Simulation summary

rev-vdW-DF2 run on surface reaction NH3(ads) + I(ads) → NH2(ads) + HI(ads) on Si-terminated HfSi(210) (lattice parameters b < c < a) finished: N-H distance in the transition state (breaking bond) = 3.10 Å, H-I distance in the transition state (forming bond) = 1.65 Å, magnitude of the transition state's imaginary frequency (rigid slab) = 99 cm-1, net Bader charge on the adsorbate in the transition state = -0.55 e, zero-point correction to the forward barrier = -0.21 eV